Computed values

1. Mn4CuGa3 (space group I4/mmm, No. 139): r2SCAN (remark: the magnetic order is undecided) magnetic moment 0.00 μ_B/atom
2. SrHgO2 (space group R-3): r2SCAN magnetic moment 0.00 μ_B/atom
3. Sr3InO (space group Pm-3m): PBE magnetic moment 0.00 μ_B/atom
4. LaNi4Pd (space group Cmmm, No. 65): PBE magnetic moment 0.22 μ_B/atom
5. HfMnIr2 (space group Fm-3m, No. 225): r2SCAN magnetic moment 1.25 μ_B/atom
6. Li5Cu2O4(O2)2 (space group Amm2): PBE magnetic moment 0.04 μ_B/atom
7. U3CuSb5 (space group P6_3/mcm, No. 193): r²SCAN+rVV10 magnetic moment 0.25 μ_B/atom
8. KAgC2O5 (space group C2/c, No. 15): r²SCANh magnetic moment 0.00 μ_B/atom
9. NiReF6 (space group Fm-3m, No. 225): r²SCAN+U magnetic moment 0.62 μ_B/atom
10. Cs2Zn3SnAs4 (space group Ibam, No. 72): r²SCAN+rVV10 magnetic moment 0.00 μ_B/atom
11. NaPtBi (space group P4/nmm, No. 129): r2SCAN magnetic moment 0.00 μ_B/atom
12. Cu3Mn2O5F (space group Cm): r²SCAN+rVV10 magnetic moment 0.55 μ_B/atom
13. CsMgFeS3 (space group C2/m, No. 12): r²SCAN+rVV10 magnetic moment 0.00 μ_B/atom
14. CsSnSb (space group P6_3mc, No. 186): optB86b-vdW magnetic moment 0.00 μ_B/atom
15. CsRbP3 (space group Fmmm, No. 69): r2SCAN magnetic moment 0.00 μ_B/atom
16. V3IrC (space group Pm-3m, No. 221): r2SCAN magnetic moment 0.29 μ_B/atom
17. BaMg2(PO4)2 (space group P-3, No. 147): r2SCAN magnetic moment 0.00 μ_B/atom
18. Cs3GdI6 (space group P-31c): PBE magnetic moment 0.70 μ_B/atom
19. CaMnTc2O6 (space group P2_1/m, No. 11): r²SCAN+U magnetic moment 0.00 μ_B/atom
20. KBe2(BO3)F2 (space group R-3c): r²SCAN+rVV10 magnetic moment 0.00 μ_B/atom
21. Li3SbS4 (space group P-43n, No. 218): r2SCAN magnetic moment 0.00 μ_B/atom
22. Co2O3 (space group Fddd): r²SCAN+U magnetic moment 0.00 μ_B/atom
23. La3ZrSb5 (space group P6_3/mcm, No. 193): r2SCAN magnetic moment 0.00 μ_B/atom
24. RbMn2S4 (space group P2/m, No. 10): PBE magnetic moment 0.71 μ_B/atom
25. Pb2InF7 (space group Cm, No. 8): r²SCAN+rVV10 magnetic moment 0.00 μ_B/atom
26. SrGe2 (space group Imma, No. 74): r2SCAN magnetic moment 0.00 μ_B/atom
27. In2TeS (space group R3m): r²SCAN+rVV10 magnetic moment 0.00 μ_B/atom
28. Ba2CdTe2Cl2 (space group P-4m2, No. 115): r²SCAN+rVV10 magnetic moment 0.00 μ_B/atom
29. CoPS (space group P21/c): r2SCAN magnetic moment 0.00 μ_B/atom
30. La2Mo3O12 (space group C222): PBE magnetic moment 0.00 μ_B/atom
31. Na5Fe3O8 (space group C2/m, No. 12): r2SCAN magnetic moment 0.00 μ_B/atom
32. MnScTiO4 (space group C2/m): r²SCAN+U magnetic moment 0.00 μ_B/atom